Computed values

At the rev-vdW-DF2 level, SnCaAu2Se2Te2 in C2 (remark: doubtful: it relaxed to a cell whose proportions differ from the given one's by over 8%) shows a theoretical Eg of 0.85 eV. According to MACE-MPA-0 (machine-learned potential), Sn2AlGaRh4 in Pmmm (remark: without LO-TO splitting) has a maximum zone-center phonon frequency (no LO-TO splitting) of 258 1/cm.